Calculated properties

r2SCAN+rVV10 predicts that Y2CuSb4 (space group P-4m2) has an interband ε2 (3 eV) of 14 and an interband ε2 (5 eV) of 8.1.
HSE06 gives C4H10Cl2FeN2 (space group C2/c) a calculated least direct gap of 3.75 eV.
HSE06 predicts that Ba2MgS2Br2 (space group I4/mmm) has a calculated least direct gap of 3.83 eV and a calculated band gap with spin-orbit coupling of 3.41 eV.
r2SCAN predicts that Hf3Pt12Sn (space group P4/mmm) has a mean Bader basin volume (Hf) of 11.3 Å³, a mean Bader basin volume (Pt) of 17.5 Å³ and a mean Bader basin volume (Sn) of 14.0 Å³.
r2SCAN predicts that W4Mo5 (space group I4/mmm) has a reflectance (450 nm) of 57 %, a reflectance (550 nm) of 57 %, a reflectance (633 nm) of 58 % and a reflectance (650 nm) of 58 %.
r2SCAN predicts that Ni2PtSb (space group P4/mmm) has a unscreened plasma energy of free electrons of 4.12 eV, a least unscreened plasma energy over polarisations of 2.40 eV, a lowest plasmon of 16.09 eV, a plasmonic quality −ε1/ε2 at 633 nm of 0.28, a sunlight absorbed by an opaque piece of 40 % and a daylight through a 10 nm film of 20 %.
r2SCAN predicts that Y6CTe3S2 (space group C2/m) has a resistivity times mean free path along worst axis of 51.2 ×10⁻¹⁶ Ω m².
r2SCAN gives PbAlIrO6 (space group P-31c) a formation energy of -1.54 eV per atom.
r2SCAN predicts that Sr3Ag7Sb4 (space group C2/m) has an electrons per atom (filled shells, Ag 4d) of 9.9, a band centre from the Fermi level (filled shells, Ag 4d) of -4.96 eV, an electrons per atom (filled shells, Sb 5s) of 1.8, a band centre from the Fermi level (filled shells, Sb 5s) of -9.54 eV, an electrons per atom (filled shells, Sb 5p) of 4.4 and a band centre from the Fermi level (filled shells, Sb 5p) of -2.63 eV.
r2SCAN predicts that B-Ta2O5 (space group C2/c) has an elastic constant (C46) of -22.2 GPa.
r2SCAN shifted to the HSE06 gap predicts that CaAuP (space group Pnma) has a calculated onset above band gap of 0.02 eV, an onset of direct absorption at 10 per μm of 1.96 eV, a direct absorption at 589 nm of 19 per μm and an efficiency of an ideal solar cell 0.5 μm thick by direct absorption of 32.1 %.
HSE06 gives MgNi2(SeO3)2Cl2 (space group C2/m) a calculated band gap of 4.61 eV.
r2SCAN gives CaMgCu (space group P-62m) a permittivity at 633 nm (ε1) of -13 and a permittivity at 633 nm (ε2) of 6.6.
r2SCAN+U gives KCdUCl6 (space group P-31c) a mean Bader basin volume (K) of 22.7 Å³, a mean Bader basin volume (Cd) of 16.0 Å³, a mean Bader basin volume (U) of 22.0 Å³ and a mean Bader basin volume (Cl) of 36.0 Å³.
r2SCAN predicts that SrGa4Al3 (space group P4/mmm) has a width of hyperbolic range of 0.00 eV and a mean interband ε2 from 800 to 2500 nm of 42.
r2SCAN+U shifted to the HSE06 gap predicts that MgFeSiO4 (space group Pnma) has a refractive index at long wavelengths of 1.74, an electronic permittivity of 3.04, a refractive index at 589 nm of 1.76, a birefringence at long wavelengths of 0.042, a birefringence at 589 nm of 0.044 and a Abbe number of 51.
r2SCAN predicts that tin-119 Mössbauer spectra of GaSnGe2 (space group I-42d) has an isomer shift against CaSnO3 or SnO2 (Sn) of 1.99 mm/s, a quadrupole splitting (Sn) of -0.06 mm/s, a field gradient Vzz (Sn) of 0.76 ×10²¹ V/m² and a field gradient's asymmetry (Sn) of 0.00.
r2SCAN predicts that Ti5CoSn3 (space group P63/mcm) has a formation energy of -0.39 eV per atom.
r2SCAN predicts that LaMg2Zn3 (space group P6/mmm) has a reflectance (450 nm) of 59 %, a reflectance (550 nm) of 71 %, a reflectance (633 nm) of 69 % and a reflectance (650 nm) of 68 %.
r2SCAN+U gives WO2F (space group C2/c) a sizes of spin moments (with spin-orbit coupling, W) of 0.44 μB.
r2SCAN+rVV10 predicts that C17H16ClNO (space group P21) has a mean Bader basin volume (C) of 10.4 Å³, a mean Bader basin volume (H) of 6.4 Å³, a mean Bader basin volume (O) of 17.5 Å³, a mean Bader basin volume (N) of 13.1 Å³ and a mean Bader basin volume (Cl) of 30.8 Å³.
r2SCAN+rVV10 predicts that La4Bi2PS (space group Imma) has a states at the Fermi level of 0.36 per eV per atom.
r2SCAN + SOC gives C10H16BrCuN4Se2 (space group C2/c) a valence spin splitting of 0.00 meV, a valence spin splitting coefficient α of 0.00 eV Å, a conduction spin splitting of 0.00 meV and a conduction spin splitting coefficient α of 0.00 eV Å.
r2SCAN predicts that Ti4Pd3Pt (space group Pmmm) has a volume of 15.7 Å³ per atom.